crystal; space group; case; functional; remark; result; experiment
Zr2MoSi6; C222; -; r2SCAN+SOC; -; density of states within about 0.4 eV of the Fermi level 0.264 states/eV per atom; -
lanthanum indate(010) surface; P2_1/m; 6.1 Å film; DFT (PBEsol); -; surface energy 0.91 J/m2; -
Ta3Sn; Pm-3n; -; DFT (LDA); -; density of states within about 0.4 eV of the Fermi level 1.014 states/eV per atom; -
TaRuNiCu; Pmmm; Ti(Ta) defect, 1 in 8; hybrid DFT (HSE06); -; density of states within about 0.4 eV of the Fermi level 0.168 states/eV per atom; -
InGaAl4Sb6; Pm; Tl(In) defect, 1 in 4; mTASK; -; "calculated widest gap near the Fermi level 1.321 eV; calculated gap between filled and empty levels 1.321 eV"; -
L12 FePd3; -; -; LDA (VWN); -; "density of states within about 0.4 eV of the Fermi level 1.087 states/eV per atom; spin polarisation near the Fermi level -51.59 %; largest spin moment on one atom 3.236 μB"; ordered moment = 2.73 μB (Cu3Au type, for Fe, 300 K, neutron diffraction and magnetization)
CdZn2STe2; Imm2; -; hybrid DFT (HSE06); -; "lattice constant a 4.254 Å; lattice constant b 4.309 Å; lattice constant c 18.14 Å; density 5.299 g/cm³; mean distance to the nearest neighbour 2.565 Å; shortest distance between two atoms 2.441 Å"; -
full-Heusler TiMn2Ge(110) surface; Fm-3m; 8.2 Å film; DFT (r2SCAN); doubtful; magnetic moment 0.96 μB/atom; -
AuSn3Sb2; I4/mmm; Mg(Sn) defect (next to 4 Au and 2 Sb), 1 in 15; optB88-vdW; -; density of states within about 0.4 eV of the Fermi level 0.468 states/eV per atom; -
RhCo; I4_1/amd; -; hybrid DFT (HSE06); -; magnetic moment 1.55 μB/atom; -
YSc6InN8; R3m; neutral Sc vacancy (site 5 of 6), 48-atom cell, from the pure elements; r2SCAN+D3(BJ)-ATM; doubtful: it includes the strain energy of another functional's geometry; formation energy 10.29 eV; -
ordered GeS0.5Se0.5; P2_1/c; -; TASK; -; electron effective mass 0.26 m_e; -
Na10CuAgAs4; P2/m; -; rSCAN; doubtful: it includes the strain energy of another functional's geometry; formation energy -0.47 eV/atom; -
ScIrGa2(110) surface; Cmcm; 3.8 Å film; r2SCAN+rVV10; -; surface energy 1.87 J/m2; -
ZnGa2O4; I41/amd; Ag substituting for Ga, 1 in 8; hybrid DFT (HSE06); -; "calculated gap between filled and empty levels 1.483 eV; net spin moment of the cell 2 μB; largest spin moment on one atom 0.749 μB"; -
Sn7GeS2Se4Te2; I4mm; -; PET-OMat-S (machine-learned potential); -; volume 28.5 Å³/atom; -
anti-CdI2-type dititanium oxide; -; -; TM; -; density of states within about 0.4 eV of the Fermi level 0.395 states/eV per atom; -
Al2AsSb; R-3m; neutral Al vacancy, 28-atom cell, from the pure elements; hybrid DFT (HSE06); doubtful: it includes the strain energy of another functional's geometry; formation energy 0.39 eV; -
W3Mo3Pt2; P4mm; -; r2SCAN+SOC; -; density of states within about 0.4 eV of the Fermi level 0.761 states/eV per atom; -
Rb8Pt2As3P; Cm; -; WC; doubtful: it includes the strain energy of another functional's geometry; formation energy -0.37 eV/atom; -
La2ScInO6(010) surface; P2_1/c; 5.7 Å film; hybrid DFT (HSE06); -; electron affinity 1.59 eV; -
Ba2RaAl3Si3H3; R3; -; PET-MAD-S 1.6 (machine-learned potential); -; "transverse speed of sound in a polycrystal 2.825 km/s; elastic Debye temperature 332.9 K"; -
Ta5Fe(110) surface; P4/mmm; 6.7 Å film; DFT (PBEsol); -; "density of states within about 0.2 eV of the Fermi level 1.354 states/eV per atom; spin polarisation near the Fermi level 6.63 %; largest spin moment on one atom 0.976 μB"; -
Pb2Bi2S3Po2; P-3m1; neutral H interstitial, 36-atom cell; r2SCAN+rVV10; -; largest shift of a host atom 0.031 Å; -